At the LAK on r²SCAN geometries level, an In atom (neighbours O at 2.05, 2.10, 2.17, 2.19 and 2.21 Å; nearest metal Ga at 2.97 Å; 2.49 Å from the defect) at an O vacancy (charge +1; the missing O was bonded to 3 In and 1 Zn; nearest metals In at 1.8 Å, Zn at 1.9 Å, In at 2.5 Å, In at 2.6 Å and Ga at 3.5 Å) in a-InGaZnO$_{4}$ (remark: not checked against measurements; a learned potential made the glass; the isotropic part lacks core polarization; this form is never the stable one in HSE06) shows an isotropic ¹¹⁵In hyperfine coupling of -29.2 MHz, a principal ¹¹⁵In hyperfine value (smallest in size) of -26.7 MHz, a principal ¹¹⁵In hyperfine value (middle in size) of -30.2 MHz and a principal ¹¹⁵In hyperfine value (largest in size) of -30.8 MHz.
At the LAK on r²SCAN geometries level, an In atom (neighbours O at 2.14, 2.17, 2.30 and 2.33 Å; nearest metal Zn at 2.86 Å; 2.98 Å from the defect) with the most spin in its sphere at an O vacancy (charge +1; the missing O was bonded to 3 In; nearest metals In at 2.3 Å, In at 2.4 Å, In at 2.8 Å, In at 3.0 Å and In at 3.2 Å) in a-InZnO (In:Zn = 5:1) (remark: not checked against measurements; a learned potential made the glass; it may ionize in a larger cell; the isotropic part lacks core polarization; this form is never the stable one in HSE06) shows an isotropic ¹¹⁵In hyperfine coupling of 4254 MHz, a principal ¹¹⁵In hyperfine value (smallest in size) of 4183 MHz, a principal ¹¹⁵In hyperfine value (middle in size) of 4187 MHz and a principal ¹¹⁵In hyperfine value (largest in size) of 4394 MHz.
According to LAK on r²SCAN geometries, an In atom (neighbours O at 2.13, 2.14, 2.14, 2.15 and 2.24 Å; nearest metal Ga at 3.26 Å; 5.5 Å from the defect) at an O vacancy holding one H (charge 0; as H on metal; the missing O was bonded to 3 In; nearest metals In at 2.1 Å, In at 2.1 Å, In at 3.1 Å, In at 3.7 Å and Ga at 3.7 Å) in In-Ga-Zn oxide (amorphous, 10:1:1 metal atomic ratio) (remark: not checked against measurements; a learned potential made the glass; it may ionize in a larger cell; the isotropic part lacks core polarization; this form is never the stable one in HSE06) has an isotropic ¹¹⁵In hyperfine coupling of 162 MHz, a principal ¹¹⁵In hyperfine value (smallest in size) of 158 MHz, a principal ¹¹⁵In hyperfine value (middle in size) of 159 MHz and a principal ¹¹⁵In hyperfine value (largest in size) of 169 MHz.
According to HSE06 on r²SCAN geometries, an In atom (neighbours O at 2.00, 2.03, 2.08, 2.36 and 2.45 Å; nearest metal Ga at 3.01 Å; 4.17 Å from the defect) at interstitial H (charge 0; as H on metal; nearest metals Zn at 1.7 Å, Zn at 1.8 Å, Ga at 2.9 Å, Ga at 3.0 Å and In at 3.1 Å) in In-Ga-Zn oxide (amorphous, 1:4:1 metal atomic ratio) (remark: a learned potential made the glass; the structure isn't a minimum in HSE06; this method's Ga and In couplings were 30 to 70% too small in two measured radicals; the isotropic part lacks core polarization; this form is never the stable one in HSE06) has an isotropic ¹¹⁵In hyperfine coupling of -19.7 MHz, a principal ¹¹⁵In hyperfine value (smallest in size) of -17.7 MHz, a principal ¹¹⁵In hyperfine value (middle in size) of -20.4 MHz and a principal ¹¹⁵In hyperfine value (largest in size) of -20.9 MHz.
According to DFT (r2SCAN), an In atom (neighbours O at 2.07, 2.09, 2.14, 2.15 and 2.46 Å; nearest metal In at 3.27 Å; 4.1 Å from the defect) at an O vacancy holding one H (charge 0; as H on metal; the missing O was bonded to 2 Ga and 1 Zn; nearest metals Zn at 2.1 Å, In at 2.1 Å, In at 2.5 Å, Ga at 3.2 Å and Ga at 3.6 Å) in In-Ga-Zn oxide (amorphous, 2:3:1 metal atomic ratio) (remark: not checked against measurements; a learned potential made the glass; this method's Ga and In couplings were 30 to 70% too small in two measured radicals; the isotropic part lacks core polarization; this form is never the stable one in HSE06) has an isotropic ¹¹⁵In hyperfine coupling of 98.3 MHz, a principal ¹¹⁵In hyperfine value (smallest in size) of 97.8 MHz, a principal ¹¹⁵In hyperfine value (middle in size) of 97.9 MHz and a principal ¹¹⁵In hyperfine value (largest in size) of 99.3 MHz.
According to LAK on r²SCAN geometries, an In atom (neighbours O at 2.04, 2.08, 2.12, 2.20 and 2.24 Å; nearest metal In at 3.02 Å; 3.03 Å from the defect) at interstitial H (charge 0; as H on metal; nearest metals Zn at 1.7 Å, Zn at 1.7 Å, In at 3.0 Å, Ga at 3.3 Å and Zn at 3.7 Å) in In-Ga-Zn oxide (amorphous, 5:1:6 metal atomic ratio) (remark: a learned potential made the glass; the structure isn't a minimum in HSE06; the isotropic part lacks core polarization; this form is never the stable one in HSE06) has an isotropic ¹¹⁵In hyperfine coupling of -45.2 MHz, a principal ¹¹⁵In hyperfine value (smallest in size) of -44.4 MHz, a principal ¹¹⁵In hyperfine value (middle in size) of -45.0 MHz and a principal ¹¹⁵In hyperfine value (largest in size) of -46.1 MHz.
At the DFT (r2SCAN) level, an In atom (neighbours O at 2.09, 2.10, 2.12, 2.23 and 2.36 Å; nearest metal In at 3.07 Å; 4.68 Å from the defect) at an O vacancy (charge +1; the missing O was bonded to 3 In and 1 Ga; nearest metals Ga at 1.8 Å, In at 2.3 Å, In at 2.4 Å, In at 3.2 Å and In at 3.7 Å) in a-InGaO (In:Ga = 3:1) (remark: not checked against measurements; a learned potential made the glass; it may ionize in a larger cell; this method's Ga and In couplings were 30 to 70% too small in two measured radicals; the isotropic part lacks core polarization; this form is never the stable one in HSE06) shows an isotropic ¹¹⁵In hyperfine coupling of 138 MHz, a principal ¹¹⁵In hyperfine value (smallest in size) of 135 MHz, a principal ¹¹⁵In hyperfine value (middle in size) of 135 MHz and a principal ¹¹⁵In hyperfine value (largest in size) of 144 MHz.
At the DFT (r2SCAN) level, an In atom (neighbours O at 2.12, 2.16, 2.20 and 2.27 Å; nearest metal Ga at 3.18 Å; 2.02 Å from the defect) with the most spin in its sphere at an O vacancy (charge +1; the missing O was bonded to 2 In and 1 Ga; nearest metals In at 2.0 Å, In at 2.1 Å, Ga at 2.8 Å, Zn at 3.7 Å and Ga at 3.8 Å) in In-Ga-Zn oxide (amorphous, 2:1:1 metal atomic ratio) (remark: not checked against measurements; a learned potential made the glass; this method's Ga and In couplings were 30 to 70% too small in two measured radicals; the isotropic part lacks core polarization; this form is never the stable one in HSE06) shows an isotropic ¹¹⁵In hyperfine coupling of 4032 MHz, a principal ¹¹⁵In hyperfine value (smallest in size) of 3942 MHz, a principal ¹¹⁵In hyperfine value (middle in size) of 3946 MHz and a principal ¹¹⁵In hyperfine value (largest in size) of 4210 MHz.
At the DFT (r2SCAN) level, an In atom (neighbours O at 2.04, 2.08, 2.08 and 2.14 Å; nearest metal In at 3.24 Å; 4.4 Å from the defect) at an O vacancy (charge +1; the missing O was bonded to 1 In, 1 Ga and 2 Zn; nearest metals In at 1.8 Å, Zn at 2.2 Å, Zn at 2.6 Å, Ga at 3.0 Å and Ga at 3.6 Å) in In-Ga-Zn oxide (amorphous, 3:1:2 metal atomic ratio) (remark: not checked against measurements; a learned potential made the glass; this method's Ga and In couplings were 30 to 70% too small in two measured radicals; the isotropic part lacks core polarization; this form is never the stable one in HSE06) shows an isotropic ¹¹⁵In hyperfine coupling of 76.7 MHz, a principal ¹¹⁵In hyperfine value (smallest in size) of 74.7 MHz, a principal ¹¹⁵In hyperfine value (middle in size) of 75.2 MHz and a principal ¹¹⁵In hyperfine value (largest in size) of 80.1 MHz.
According to LAK on r²SCAN geometries, an In atom (neighbours O at 2.02, 2.07, 2.09, 2.13 and 2.21 Å; nearest metal In at 3.08 Å; 5.3 Å from the defect) at an O vacancy (charge +1; the missing O was bonded to 2 In and 2 Ga; nearest metals Ga at 1.8 Å, Ga at 1.9 Å, In at 2.6 Å, In at 2.9 Å and Ga at 3.4 Å) in amorphous In-Ga oxide (In:Ga = 2:1) (remark: not checked against measurements; a learned potential made the glass; the isotropic part lacks core polarization; this form is never the stable one in HSE06) has an isotropic ¹¹⁵In hyperfine coupling of 55.0 MHz, a principal ¹¹⁵In hyperfine value (smallest in size) of 51.1 MHz, a principal ¹¹⁵In hyperfine value (middle in size) of 51.5 MHz and a principal ¹¹⁵In hyperfine value (largest in size) of 62.4 MHz.
According to DFT (r2SCAN), an In atom (neighbours O at 2.16, 2.18, 2.18, 2.25, 2.26 and 2.31 Å; nearest metal Zn at 3.03 Å; 4.94 Å from the defect) at an O vacancy (charge +1; the missing O was bonded to 1 In and 3 Zn; nearest metals Zn at 1.9 Å, In at 1.9 Å, Zn at 2.3 Å, Zn at 2.5 Å and Zn at 3.5 Å) in In-Ga-Zn oxide (amorphous, 1:1:2 metal atomic ratio) (remark: not checked against measurements; a learned potential made the glass; this method's Ga and In couplings were 30 to 70% too small in two measured radicals; the isotropic part lacks core polarization; this form is never the stable one in HSE06) has an isotropic ¹¹⁵In hyperfine coupling of 39.2 MHz, a principal ¹¹⁵In hyperfine value (smallest in size) of 37.8 MHz, a principal ¹¹⁵In hyperfine value (middle in size) of 38.3 MHz and a principal ¹¹⁵In hyperfine value (largest in size) of 41.5 MHz.
At the DFT (r2SCAN) level, an In atom (neighbours O at 2.07, 2.12, 2.24, 2.25, 2.28 and 2.34 Å; nearest metal Zn at 3.00 Å; 3.44 Å from the defect) at interstitial H (charge 0; as H on metal; nearest metals Zn at 1.7 Å, Zn at 1.7 Å, Zn at 2.6 Å, Zn at 2.8 Å and Zn at 3.1 Å) in amorphous In-Ga-Zn oxide (In:Ga:Zn = 2:1:3) (remark: a learned potential made the glass; this method's Ga and In couplings were 30 to 70% too small in two measured radicals; the isotropic part lacks core polarization; this form is never the stable one in HSE06) shows an isotropic ¹¹⁵In hyperfine coupling of -31.7 MHz, a principal ¹¹⁵In hyperfine value (smallest in size) of -30.9 MHz, a principal ¹¹⁵In hyperfine value (middle in size) of -31.8 MHz and a principal ¹¹⁵In hyperfine value (largest in size) of -32.4 MHz.
According to LAK on r²SCAN geometries, an In atom (neighbours O at 2.07, 2.16, 2.20, 2.24, 2.24 and 2.49 Å; nearest metal Zn at 2.89 Å; 3.56 Å from the defect) at interstitial H (charge 0; as H on metal; nearest metals Zn at 1.8 Å, Zn at 1.8 Å, In at 3.6 Å, In at 3.6 Å and Zn at 3.6 Å) in a-InZnO (In:Zn = 1:1) (remark: a learned potential made the glass; the isotropic part lacks core polarization; this form is never the stable one in HSE06) has an isotropic ¹¹⁵In hyperfine coupling of -26.9 MHz, a principal ¹¹⁵In hyperfine value (smallest in size) of -26.4 MHz, a principal ¹¹⁵In hyperfine value (middle in size) of -26.7 MHz and a principal ¹¹⁵In hyperfine value (largest in size) of -27.5 MHz.
At the HSE06 on r²SCAN geometries level, an In atom (neighbours O at 2.12, 2.16, 2.18, 2.19, 2.20 and 2.24 Å; nearest metal In at 3.14 Å; 5.31 Å from the defect) at an O vacancy (charge +1; the missing O was bonded to 1 In and 3 Zn; nearest metals In at 2.2 Å, Zn at 2.2 Å, Zn at 2.3 Å, Zn at 2.5 Å and Zn at 3.7 Å) in In-Ga-Zn oxide (amorphous, 2:1:2 metal atomic ratio) (remark: not checked against measurements; a learned potential made the glass; it may ionize in a larger cell; this method's Ga and In couplings were 30 to 70% too small in two measured radicals; the isotropic part lacks core polarization; this form is never the stable one in HSE06) shows an isotropic ¹¹⁵In hyperfine coupling of 98.0 MHz, a principal ¹¹⁵In hyperfine value (smallest in size) of 98.0 MHz, a principal ¹¹⁵In hyperfine value (middle in size) of 98.0 MHz and a principal ¹¹⁵In hyperfine value (largest in size) of 99.0 MHz.
According to LAK on r²SCAN geometries, an In atom (neighbours O at 2.04, 2.19, 2.20 and 2.26 Å; nearest metal Ga at 3.02 Å; 2.04 Å from the defect) at an O vacancy (charge +1; the missing O was bonded to 2 In and 1 Ga; nearest metals Ga at 1.8 Å, In at 2.0 Å, In at 2.9 Å, In at 3.3 Å and Zn at 3.3 Å) in In-Ga-Zn oxide (amorphous, 3:1:1 metal atomic ratio) (remark: not checked against measurements; a learned potential made the glass; the isotropic part lacks core polarization; this form is never the stable one in HSE06) has an isotropic ¹¹⁵In hyperfine coupling of 1971 MHz, a principal ¹¹⁵In hyperfine value (smallest in size) of 1914 MHz, a principal ¹¹⁵In hyperfine value (middle in size) of 1916 MHz and a principal ¹¹⁵In hyperfine value (largest in size) of 2083 MHz.
According to LAK on r²SCAN geometries, an In atom (neighbours O at 2.06, 2.07, 2.11 and 2.20 Å; nearest metal Zn at 3.11 Å; 2.26 Å from the defect) at an O vacancy (charge +1; the missing O was bonded to 2 In and 1 Ga; nearest metals In at 1.6 Å, In at 2.3 Å, Ga at 2.8 Å, Zn at 3.3 Å and Ga at 3.4 Å) in In-Ga-Zn oxide (amorphous, 1:3:2 metal atomic ratio) (remark: not checked against measurements; a learned potential made the glass; the isotropic part lacks core polarization; this form is never the stable one in HSE06) has an isotropic ¹¹⁵In hyperfine coupling of 331 MHz, a principal ¹¹⁵In hyperfine value (smallest in size) of 296 MHz, a principal ¹¹⁵In hyperfine value (middle in size) of 299 MHz and a principal ¹¹⁵In hyperfine value (largest in size) of 398 MHz.